{"compound": "amorphous InGaZnO4", "system": "Zn atom (bonded to 4 O; 3.32 Å from the defect) at an O vacancy (charge +2; the missing O was bonded to 1 In and 3 Zn; nearest metals Zn at 2.0 Å, In at 2.2 Å, Zn at 2.4 Å, Zn at 2.7 Å and Zn at 3.3 Å)", "method": "r2SCAN", "remark": "not checked against measurements; a learned potential made the glass; includes a lasting rearrangement of the glass; without the cell's charged background, about 0.2 eV higher per unit of positive charge; with the core hole its sign may differ", "Zn 1s XPS binding energy shift (initial-state approximation) referenced to the mean of all Zn sites in the defect-free film [eV]": 0.08, "initial-state contribution to the Zn 1s binding energy shift, referenced to the same atom with no defect present [eV]": 0.06}